At the r2SCAN level, Cs2MgSb [R3m, #160] shows a ΔH_f of -0.45 eV/atom.
According to r²SCAN+rVV10, GeAsH [P3m1, #156] has a ΔH_f of 0.07 eV/atom.